Calculated properties

monoclinic zirconium(IV) oxide, Cl_O-La_Zr, lowest-energy configuration for each charge state; DD-r²SCAN (remark: not checked against measurements); relaxation volume in charge state +2 with the Fermi level at the valence band maximum 19.4 Å^3; defect relaxation volume in charge state +2 at E_F = E_CBM 20.0 Å^3; formation energy shift per percent of tensile biaxial (001) strain, q = +2, at E_F = E_V -303 meV/%; dE_f/dε (uniaxial stress ∥ [100], tensile ε > 0, q = +2, E_F = E_VBM) -98 meV/%
zinc-blende ZnS (space group F-43m), Na_Zn-H_i, lowest-energy configuration for each charge state; DD-r²SCAN (remark: not checked against measurements); defect relaxation volume for q = 0 15.3 Å^3; rate of change of formation energy with (001) in-plane biaxial tensile strain at charge 0 -61 meV/%; rate of change of the formation energy with uniaxial-stress tensile strain along [110], q = 0, lowest value over orientations -51 meV/%; strain sensitivity of the defect formation energy under [110] uniaxial tensile stress, signed maximum over orientations (q = 0) -12 meV/%
carborundum (space group P6_3mc), Si_C at the C core of the basal-plane 90° Shockley partial dislocation, 4H polytype, Burgers vector 1/3⟨1-100⟩, line along ⟨11-20⟩, glide plane (0001), core structure: glide set, with the single-period reconstruction, one defect per 12.3 Å of line; HSE06 on r²SCAN geometries (remark: the same calculation in r2SCAN missed its lab check in Si; the clean core has a lower form, which was corrected for); defect–dislocation binding energy at E_F = E_V + 0.51 eV, positive for attraction 2.81 eV; defect–dislocation binding energy at E_F = E_V + 2.61 eV, positive for attraction 3.00 eV
Ta monomer on Al(110); RPBE (remark: the same calculation in r2SCAN+rVV10 missed its lab check on metal adatoms; the adatom is metastable, as it's lower once it enters or rearranges the surface); atomic adsorption energy with respect to the isolated atom (negative means binding) -5.688 eV
pristine (111) facet of Au, ordered monolayer of the phosphonic acid C6H7O3P (R-PO(OH)2 → RPO3* + H2, R = phenyl), Γ = 3.43 molecules nm⁻², 1/cell; r²SCAN+rVV10 on rev-vdW-DF2 geometries (remark: not checked against measurements; without the herringbone reconstruction); grafting energy per molecule from the vapour onto the ungrafted surface (favourable when negative) 0.82 eV; bare-substrate work function 5.28 eV
pristine Mo(110) slab, band of the rock of CH3 bonded to C (mixed with the bend of CH bonded to two C and N; the 4th highest in wavenumber of 8 such; 2 modes per cell) at the reacting site after the step SiH3(NiPr2) → SiH3* + NiPr2*, 1.1 nm² supercell; GGA-PBEsol (remark: not checked against measurements; the product may have lower forms); I_IR per cell (E ⊥ surface) 0.2 km/mol
otherwise H-saturated Si(110) surface, band of the Si-H stretch of SiH bonded to Ge and two Si (one mode per cell) at the reacting site after the step SiHCl3(g) → SiHCl2* + Cl* (at two bonded surface atoms (bare Ge and bare Ge)), 1.3 nm² supercell; r²SCAN+rVV10 (remark: not checked against measurements; the product may have lower forms); I_IR per cell (E ⊥ surface) 3.6 km/mol
the gas-phase dissociative electron attachment e⁻ + Pt(MeCp)Me2(NH2) → PtMe2(NH2) + MeCp⁻; PBE0-D3(BJ)//ωB97X-D3(BJ) (remark: not checked against measurements); reaction threshold energy from thermochemistry at 0 K 0.93 eV
As2Se3 with an amorphous structure, one Ar atom, at the saddle point of the hop through one cell's limiting aperture, centered 2.15 Å from the closest atom of the undeformed glass, nearest contact Ar–Se 3.10 Å; r²SCAN+rVV10 (remark: a learned potential made the glass; one of the path's saddles is unconfirmed, so the barrier may be too low; a lower path may be missing; the top is approximate, as no saddle converged); atoms-in-molecules (AIM) charge on argon -0.05 e; greatest distance moved by any atom of the glass 1.26 Å; strain energy E_strain of the host glass 0.77 eV
elementary step SiH3CH3* → SiH2CH3* + H* on the Si termination of NbSi2(10-12) at 5.2 nm⁻² I precoverage, 1.53 nm² surface supercell; harmonic transition-state theory on optB88-vdW//rev-vdW-DF2 (remark: the same calculation in rev-vdW-DF2 missed its lab check on clean surfaces' barriers; the layer rearranges into a higher form than its reference, and a lower one may exist; the surface itself rearranges); log10 k_b (s⁻¹ per site, unit coverages) at 300 °C 9.4
α-aluminum(III) oxide (space group R-3c), Zn_Al-Zr_Al, charge -1, spin 1/2, about C1 symmetry, nucleus: O with 2 Al at 1.78 to 1.88 Å, 1 Zn at 1.95 Å and 1 Zr at 2.14 Å, 2.14 Å from the atom with the most spin; DD-PBE0 on HSE06 geometries; a_iso(¹⁷O) -7.17 MHz; uniaxial hyperfine constant b of the oxygen-17 nucleus (A∥ = a + 2b) -3.53 MHz; C_Q(¹⁷O) 2.51 MHz; local spin population from Voronoi analysis 0.039 electrons
amorphous mixed oxide of indium, gallium and zinc in the atomic proportions 3:2:1, In atom (bonded to 6 O; 3.87 Å from the defect) at interstitial H (charge -1; as a hydroxyl; nearest metals Ga at 2.4 Å, In at 2.8 Å, In at 3.0 Å, In at 3.2 Å and Ga at 3.2 Å); HSE06 on r²SCAN geometries (remark: such values missed their lab check, which had only other elements; a learned potential made the glass; it may ionize in a larger cell; metals trap two of the electrons, and in HSE06 such forms are almost never as stable as charge +1; includes a lasting rearrangement of the glass); C_Q(¹¹⁵In) 198 MHz
transition state of the gas-phase ligand exchange SiH(CH3)2(N(CH3)2) + AlH3 → SiH2(CH3)(N(CH3)2) + AlH2(CH3), singlet pathway; ωB97X-D3(BJ); absolute value of the imaginary frequency 194 1/cm; d(Si–Al) of the additional bond between the reactants 2.62 Å; Mayer bond order for the additional inter-reactant Si-Al bond 0.27; net Hirshfeld charge on the first reactant moiety 0.09 e
monoclinic hafnium(IV) oxide (space group P2_1/c), Ti_Hf-N_i, charge 0, spin 1/2, about C1 symmetry, nucleus: Ti with 7 O at 1.94 to 2.54 Å and 1 N at 2.04 Å, part of the defect, 2.04 Å from the atom with the most spin; HSE06 (remark: transition-metal guests' couplings missed their lab check; this charge is never the stable one; the orbital term is left out, and may be large); A_dip(⁴⁷Ti) (A∥ = A_iso + 2A_dip) -0.44 MHz
quartz (silicon(IV) oxide) (space group P3_221), point defect Cr_Si; DD-RSH-CAM (remark: a charge may not be stable; this method missed its lab check); lowest value of q among the stable charge states -4 e
dissociation of adsorbed HCHO into HCO* and H* on Ru(0001) bearing 2.9 trimethylenemethane per nm², 1.02 nm² cell, tmm: trimethylenemethane; harmonic transition-state theory on RPBE//rev-vdW-DF2 (remark: any barrier to entering the layer is left out); log₁₀ of the reaction probability per gas-surface collision at 300 °C, without blocking by the layer -7.3